MgHg4Se5 [F222] | HSE06 | theoretical widest gap near the Fermi level 0.391 eV | theoretical gap between filled and empty levels 0.391 eV
Sr2AgCu3Sb4 [P-4m2], neutral missing Cu atom (v(Cu)) (5-fold site), relative to the pure elements, supercell of 30 atoms | PBEsol | defect formation energy 0.23 eV
Hf4ZrCN4 [I4mm] | optPBE-vdW (remark: doubtful) | density of states within about 0.4 eV of the Fermi level 0.265 states/eV per atom
Cs2CuAuI6 [I4/mmm] | PBEsol (remark: without LO-TO splitting) | top optical phonon 258 cm-1
Ti3Zn2O, (001) film, about 8 Å thick (on the ordered crystal's own axes) | PBEsol | density of states within about 0.2 eV of the Fermi level 0.881 states/eV per atom
CoCl3 [C2/m], sheet, 2 layers | r2SCAN+rVV10 | ionization energy 7.14 eV
Cd2SnO4 [Pbam], Cr substituting for Sn, 1 in 4 | PBEsol | theoretical gap between filled and empty levels 0.000 eV
K4AgAuBr10 [P4mm] | PBEsol (remark: doubtful: the gap is so narrow that the bands may be inverted) | hole mass (harmonic mean over directions) 0.261 m_e
Nb3ReSe8, 2D form | r2SCAN | density of states within about 0.4 eV of the Fermi level 0.288 states/eV per atom | largest spin moment on one atom 0.398 μB
InMnTiS3 [Cmcm] | PBEsol (remark: not the ground state) | density of states within about 0.4 eV of the Fermi level 0.551 states/eV per atom | spin polarisation near the Fermi level -31.45 % | largest spin moment on one atom 2.678 μB
CaSnS2(100) [P4/nmm], 8.1 Å slab | HSE06 | theoretical band gap 1.93 eV
ScInS2(11-20) [P63/mmc], 7.3 Å slab | r2SCAN+SOC (remark: doubtful: it includes the strain energy of another functional's geometry) | surface energy 0.60 J/m2